Hf3TiO8 (I-42m), neutral F interstitial, 24-atom cell, from the pure elements
functional: SCAN
remark: doubtful: it includes the strain energy of another functional's geometry
ΔEf: 0.53 eV

HfTiBN (R3m, No. 160), Pb_{Hf} defect, sublattice concentration 1/7
functional: MACE-MPA-0 (machine-learned potential)
substitutional energy: 5.50 eV

MAX-phase Mo2GaC
functional: GGA-PBEsol
a-axis length: 3.036 Å
c lattice constant: 13.07 Å
lab value: a = 3.01, c = 13.18 Å (MAX phase)

In5P3Bi2 (I-4m2, No. 119), Si_{In} defect (site 3 of 3), 10% Si-doped
functional: TPSS
N(E) within ~0.4 eV of EF: 0.131 states/eV per atom